First-principles data

InGaZnO₄ in a low-density amorphous state at 5.53 g/cm³, In atom (neighbours O at 2.06, 2.07, 2.10, 2.16 and 2.21 Å; nearest metal Ga at 2.99 Å; 2.66 Å from the defect) at an O vacancy (charge +1; the missing O was bonded to 2 In, 1 Ga and 1 Zn; nearest metals Zn at 1.7 Å, Ga at 1.9 Å, In at 2.3 Å, In at 2.7 Å and Zn at 3.8 Å); HSE06 on r2SCAN geometries (remark: not checked against measurements; a learned potential made the glass; this method's Ga and In couplings were 30 to 70% too small in two measured radicals; the isotropic part lacks core polarization; this form is never the stable one in HSE06); isotropic hyperfine parameter a for In-115 -36.8 MHz; ¹¹⁵In hyperfine coupling tensor principal component (smallest in magnitude) -27.8 MHz; middle eigenvalue of the In-115 hyperfine matrix (ordered by magnitude) -40.9 MHz; ¹¹⁵In hyperfine coupling tensor principal component (largest in magnitude) -41.8 MHz
amorphous indium gallium oxide with an atomic In:Ga ratio of 3:1, In atom (neighbours O at 2.07, 2.16, 2.18, 2.31 and 2.37 Å; nearest metal In at 3.23 Å; 2.38 Å from the defect) at an O vacancy (charge +1; the missing O was bonded to 4 In; nearest metals In at 2.2 Å, In at 2.3 Å, In at 2.3 Å, In at 2.4 Å and In at 3.6 Å); r2SCAN (remark: not checked against measurements; a learned potential made the glass; it may ionize in a larger cell; this method's Ga and In couplings were 30 to 70% too small in two measured radicals; the isotropic part lacks core polarization; this form is never the stable one in HSE06); isotropic hyperfine parameter a for In-115 374 MHz; ¹¹⁵In hyperfine coupling tensor principal component (smallest in magnitude) 362 MHz; middle eigenvalue of the In-115 hyperfine matrix (ordered by magnitude) 363 MHz; ¹¹⁵In hyperfine coupling tensor principal component (largest in magnitude) 397 MHz
amorphous In-Ga-Zn oxide (In:Ga:Zn = 1:2:1), In atom (neighbours O at 2.06, 2.10, 2.12, 2.16, 2.40 and 2.64 Å; nearest metal Ga at 3.18 Å; 4.85 Å from the defect) at an O vacancy (charge +1; the missing O was bonded to 1 In, 1 Ga and 1 Zn; nearest metals Ga at 1.9 Å, Zn at 2.0 Å, In at 2.9 Å, Ga at 3.1 Å and Ga at 3.2 Å); HSE06 on r2SCAN geometries (remark: not checked against measurements; a learned potential made the glass; this method's Ga and In couplings were 30 to 70% too small in two measured radicals; the isotropic part lacks core polarization; this form is never the stable one in HSE06); isotropic hyperfine parameter a for In-115 67.1 MHz; ¹¹⁵In hyperfine coupling tensor principal component (smallest in magnitude) 64.9 MHz; middle eigenvalue of the In-115 hyperfine matrix (ordered by magnitude) 65.4 MHz; ¹¹⁵In hyperfine coupling tensor principal component (largest in magnitude) 71.1 MHz
amorphous indium zinc oxide with an atomic In:Zn ratio of 5:1, In atom (neighbours O at 2.15, 2.18, 2.19, 2.23, 2.29 and 2.45 Å; nearest metal Zn at 3.09 Å; 4.93 Å from the defect) at an O vacancy (charge +1; the missing O was bonded to 3 In; nearest metals In at 1.8 Å, In at 2.0 Å, In at 2.2 Å, In at 3.6 Å and In at 3.6 Å); LAK on r2SCAN geometries (remark: not checked against measurements; a learned potential made the glass; the isotropic part lacks core polarization; this form is never the stable one in HSE06); isotropic hyperfine parameter a for In-115 21.9 MHz; ¹¹⁵In hyperfine coupling tensor principal component (smallest in magnitude) 20.2 MHz; middle eigenvalue of the In-115 hyperfine matrix (ordered by magnitude) 20.4 MHz; ¹¹⁵In hyperfine coupling tensor principal component (largest in magnitude) 25.1 MHz
amorphous 3:1:1 indium-gallium-zinc oxide, In atom (neighbours O at 2.08, 2.14, 2.21, 2.23, 2.26 and 2.35 Å; nearest metal Zn at 3.11 Å; 5.01 Å from the defect) at an O vacancy holding one H (charge 0; as H on metal; the missing O was bonded to 4 In; nearest metals In at 2.1 Å, In at 2.1 Å, In at 2.6 Å, In at 2.6 Å and In at 2.9 Å); LAK on r2SCAN geometries (remark: not checked against measurements; a learned potential made the glass; it may ionize in a larger cell; the isotropic part lacks core polarization; this form is never the stable one in HSE06); isotropic hyperfine parameter a for In-115 122 MHz; ¹¹⁵In hyperfine coupling tensor principal component (smallest in magnitude) 120 MHz; middle eigenvalue of the In-115 hyperfine matrix (ordered by magnitude) 120 MHz; ¹¹⁵In hyperfine coupling tensor principal component (largest in magnitude) 126 MHz
amorphous In-Zn oxide (In:Zn = 2:1), In atom (neighbours O at 2.08, 2.14, 2.15, 2.16, 2.19 and 2.54 Å; nearest metal In at 3.07 Å; 5.44 Å from the defect) at an O vacancy (charge +1; the missing O was bonded to 4 In; nearest metals In at 2.0 Å, In at 2.3 Å, In at 2.4 Å, In at 2.8 Å and Zn at 3.7 Å); r2SCAN (remark: not checked against measurements; a learned potential made the glass; the structure isn't a minimum in HSE06; it may ionize in a larger cell; this method's Ga and In couplings were 30 to 70% too small in two measured radicals; the isotropic part lacks core polarization; this form is never the stable one in HSE06); isotropic hyperfine parameter a for In-115 60.1 MHz; ¹¹⁵In hyperfine coupling tensor principal component (smallest in magnitude) 58.2 MHz; middle eigenvalue of the In-115 hyperfine matrix (ordered by magnitude) 58.3 MHz; ¹¹⁵In hyperfine coupling tensor principal component (largest in magnitude) 63.8 MHz
amorphous 2:1:2 indium-gallium-zinc oxide, In atom (neighbours O at 2.08, 2.11, 2.12 and 2.18 Å; H at 2.04 Å; nearest metal Zn at 2.97 Å; 2.04 Å from the defect) at interstitial H (charge 0; as H on metal; nearest metals Zn at 1.7 Å, In at 2.0 Å, Zn at 3.1 Å, In at 3.2 Å and Ga at 3.3 Å); r2SCAN (remark: a learned potential made the glass; the structure isn't a minimum in HSE06; this method's Ga and In couplings were 30 to 70% too small in two measured radicals; the isotropic part lacks core polarization; this form is never the stable one in HSE06); isotropic hyperfine parameter a for In-115 -129 MHz; ¹¹⁵In hyperfine coupling tensor principal component (smallest in magnitude) -96.0 MHz; middle eigenvalue of the In-115 hyperfine matrix (ordered by magnitude) -140 MHz; ¹¹⁵In hyperfine coupling tensor principal component (largest in magnitude) -150 MHz
amorphous In-Ga-Zn oxide (In:Ga:Zn = 5:1:6), In atom (neighbours O at 2.13, 2.15, 2.15, 2.20, 2.22 and 2.42 Å; nearest metal Zn at 3.02 Å; 4.27 Å from the defect) at an O vacancy (charge +1; the missing O was bonded to 1 In, 1 Ga and 2 Zn; nearest metals Zn at 1.8 Å, Zn at 1.8 Å, In at 2.6 Å, Ga at 2.9 Å and Zn at 3.5 Å); r2SCAN (remark: not checked against measurements; a learned potential made the glass; it may ionize in a larger cell; this method's Ga and In couplings were 30 to 70% too small in two measured radicals; the isotropic part lacks core polarization; this form is never the stable one in HSE06); isotropic hyperfine parameter a for In-115 76.8 MHz; ¹¹⁵In hyperfine coupling tensor principal component (smallest in magnitude) 76.4 MHz; middle eigenvalue of the In-115 hyperfine matrix (ordered by magnitude) 76.5 MHz; ¹¹⁵In hyperfine coupling tensor principal component (largest in magnitude) 77.5 MHz
amorphous 1:1:2 indium-gallium-zinc oxide, In atom (neighbours O at 2.08, 2.12, 2.12, 2.14 and 2.57 Å; nearest metal Zn at 3.08 Å; 4.21 Å from the defect) at an O vacancy (charge +1; the missing O was bonded to 1 In, 1 Ga and 2 Zn; nearest metals Zn at 1.7 Å, Zn at 2.0 Å, In at 2.3 Å, Ga at 2.9 Å and Ga at 3.7 Å); LAK on r2SCAN geometries (remark: not checked against measurements; a learned potential made the glass; the isotropic part lacks core polarization; this form is never the stable one in HSE06); isotropic hyperfine parameter a for In-115 60.0 MHz; ¹¹⁵In hyperfine coupling tensor principal component (smallest in magnitude) 58.9 MHz; middle eigenvalue of the In-115 hyperfine matrix (ordered by magnitude) 59.2 MHz; ¹¹⁵In hyperfine coupling tensor principal component (largest in magnitude) 62.0 MHz
amorphous indium zinc oxide with an atomic In:Zn ratio of 1:2, In atom (neighbours O at 2.06, 2.08, 2.17, 2.20 and 2.22 Å; nearest metal Zn at 2.91 Å; 3.12 Å from the defect) at interstitial H (charge 0; as H on metal; nearest metals Zn at 1.8 Å, Zn at 1.8 Å, In at 3.0 Å, In at 3.1 Å and Zn at 3.2 Å); r2SCAN (remark: a learned potential made the glass; the structure isn't a minimum in HSE06; this method's Ga and In couplings were 30 to 70% too small in two measured radicals; the isotropic part lacks core polarization; this form is never the stable one in HSE06); isotropic hyperfine parameter a for In-115 -20.1 MHz; ¹¹⁵In hyperfine coupling tensor principal component (smallest in magnitude) -19.7 MHz; middle eigenvalue of the In-115 hyperfine matrix (ordered by magnitude) -20.1 MHz; ¹¹⁵In hyperfine coupling tensor principal component (largest in magnitude) -20.6 MHz
amorphous 2:3:1 indium-gallium-zinc oxide, In atom (neighbours O at 2.08, 2.08, 2.20, 2.23, 2.29 and 2.50 Å; nearest metal Ga at 3.03 Å; 3.99 Å from the defect) at interstitial H (charge 0; as H on metal; nearest metals Zn at 1.8 Å, Ga at 2.2 Å, In at 2.5 Å, Ga at 3.2 Å and Ga at 3.4 Å); HSE06 on r2SCAN geometries (remark: a learned potential made the glass; the structure isn't a minimum in HSE06; this method's Ga and In couplings were 30 to 70% too small in two measured radicals; the isotropic part lacks core polarization; this form is never the stable one in HSE06); isotropic hyperfine parameter a for In-115 -43.5 MHz; ¹¹⁵In hyperfine coupling tensor principal component (smallest in magnitude) -32.9 MHz; middle eigenvalue of the In-115 hyperfine matrix (ordered by magnitude) -48.3 MHz; ¹¹⁵In hyperfine coupling tensor principal component (largest in magnitude) -49.3 MHz
amorphous indium gallium oxide with an atomic In:Ga ratio of 1:1, metal with the most spin at an O vacancy (charge +1); r2SCAN (remark: not checked against measurements; a learned potential made the glass; this method's Ga and In couplings were 30 to 70% too small in two measured radicals; the isotropic part lacks core polarization; such forms are almost never the stable ones; some sites may ionize in a larger cell); isotropic ¹¹⁵In hyperfine coupling (mean over 12 sites where that is In) 3575 MHz; ¹¹⁵In isotropic hyperfine constant A_iso (lowest of the 12 sites at which that atom is In) 1972 MHz; ¹¹⁵In isotropic hyperfine constant A_iso (highest of the 12 sites at which that atom is In) 7640 MHz; scatter (1σ) of the isotropic ¹¹⁵In hyperfine coupling (over 12 sites where that is In) 2017 MHz
amorphous 1:3:2 indium-gallium-zinc oxide, In atom (neighbours O at 2.11, 2.12, 2.18, 2.19, 2.29 and 2.44 Å; nearest metal Ga at 2.97 Å; 2.44 Å from the defect) at an O vacancy (charge +1; the missing O was bonded to 1 In and 3 Ga; nearest metals Ga at 1.6 Å, Ga at 1.8 Å, Ga at 2.3 Å, In at 2.4 Å and Ga at 3.2 Å); HSE06 on r2SCAN geometries (remark: not checked against measurements; a learned potential made the glass; this method's Ga and In couplings were 30 to 70% too small in two measured radicals; the isotropic part lacks core polarization; this form is never the stable one in HSE06); isotropic hyperfine parameter a for In-115 -39.8 MHz; ¹¹⁵In hyperfine coupling tensor principal component (smallest in magnitude) -37.2 MHz; middle eigenvalue of the In-115 hyperfine matrix (ordered by magnitude) -40.5 MHz; ¹¹⁵In hyperfine coupling tensor principal component (largest in magnitude) -41.6 MHz
amorphous 2:1:3 indium-gallium-zinc oxide, In atom (neighbours O at 2.11, 2.13, 2.18, 2.22, 2.27 and 2.36 Å; nearest metal In at 3.07 Å; 4.39 Å from the defect) at an O vacancy holding one H (charge 0; as H on metal; the missing O was bonded to 2 In, 1 Ga and 1 Zn; nearest metals In at 1.7 Å, In at 1.8 Å, Ga at 2.5 Å, Zn at 2.6 Å and Zn at 3.2 Å); LAK on r2SCAN geometries (remark: not checked against measurements; a learned potential made the glass; the isotropic part lacks core polarization; this form is never the stable one in HSE06); isotropic hyperfine parameter a for In-115 -28.5 MHz; ¹¹⁵In hyperfine coupling tensor principal component (smallest in magnitude) -27.6 MHz; middle eigenvalue of the In-115 hyperfine matrix (ordered by magnitude) -28.6 MHz; ¹¹⁵In hyperfine coupling tensor principal component (largest in magnitude) -29.1 MHz